{"compound": "GeCr₂VSe₂S₄", "space_group": "P1", "method": "r²SCAN", "calculated bandgap [eV]": 0.00}
{"compound": "BaPdNiGa(11-20) surface", "space_group": "R3m", "system": "film 4.3 angstroms in thickness", "method": "HSE", "calculated bandgap [eV]": 0.00}
{"compound": "CsKPt₂O₄(010) surface", "space_group": "Amm2", "system": "film 12.7 angstroms in thickness", "method": "HSE", "calculated bandgap [eV]": 0.00}
{"compound": "CoNiAs", "space_group": "Pnma", "method": "r²SCAN+rVV10", "calculated bandgap [eV]": 0.00}
{"compound": "FeCu₄Se₂S₂", "space_group": "Fmm2", "method": "GGA-PBEsol", "calculated bandgap [eV]": 0.00}
{"compound": "Ba₃As", "space_group": "R-3m", "method": "HSE12s", "calculated bandgap [eV]": 0.00}
{"compound": "SrHN", "space_group": "I4mm", "system": "(110) surface, 10.6 Å film", "method": "HISS", "calculated bandgap [eV]": 2.32}
{"compound": "YRh₂B₂C", "system": "(100) thin film, approximately 8 Å thick, with Cu on the outermost Rh sites", "method": "HSE", "calculated bandgap [eV]": 0.00}
{"compound": "BaOsF₆(11-20) surface", "space_group": "R-3", "system": "film 11.2 angstroms in thickness", "method": "HISS", "calculated bandgap [eV]": 3.06}
{"compound": "Mg₂CdZn₃S₆", "space_group": "P31m", "method": "GW (G₀W₀@r²SCAN)", "calculated bandgap [eV]": 3.81}
{"compound": "nickel monoboride (NiB)", "space_group": "Pnma", "method": "BEEF-vdW", "calculated bandgap [eV]": 0.00, "experimental value": "NiB (Cmcm): band gap 0 eV (metallic, no gap)"}
{"compound": "CaIrGaAl", "space_group": "R3m", "method": "HSE", "calculated bandgap [eV]": 0.00}
{"compound": "Co₇Ga₃(010) surface", "space_group": "C2/m", "system": "film 8.1 angstroms in thickness", "method": "HSE", "calculated bandgap [eV]": 0.00}
{"compound": "BeCuGaSe₃(010) surface", "space_group": "Cm", "system": "film 3.8 angstroms in thickness", "method": "HSE", "calculated bandgap [eV]": 2.76}
{"compound": "BaPd₅Ga₂", "space_group": "Immm", "method": "HSE", "calculated bandgap [eV]": 0.00}
{"compound": "MgYAu₄Zn₂", "system": "(11-20) thin film, approximately 9 Å thick, with Ag on the outermost Au sites", "method": "HISS", "calculated bandgap [eV]": 0.00}